## intermetallic PrAuIn (P-62m)
DFT-r2SCAN results
ħω_ph at 50% of cumulative ρ(77 K): 8.1 meV

## Sc3Sb2Te (Immm)
PBEsol with spin–orbit coupling results
ħω_ph at 50% of cumulative ρ(77 K): 14 meV

## rocksalt InTe
DFT-r2SCAN results
ħω_ph at 50% of cumulative ρ(77 K): 8.6 meV

## B11 TiAu (P4/nmm)
PBEsol with spin–orbit coupling results
ħω_ph at 50% of cumulative ρ(77 K): 10 meV

## Nb4AuIn (Cmmm)
PBEsol with spin–orbit coupling results
ħω_ph at 50% of cumulative ρ(77 K): 17 meV

## intermetallic HfAu$_3$ (Pmmn)
DFT-r2SCAN results
ħω_ph at 50% of cumulative ρ(77 K): 8.5 meV

## B2 ScAg
DFT-r2SCAN results
ħω_ph at 50% of cumulative ρ(77 K): 6.7 meV

## intermetallic Ba$_4$CaMg$_3$ (Pmmm)
DFT-r2SCAN results
ħω_ph at 50% of cumulative ρ(77 K): 6.4 meV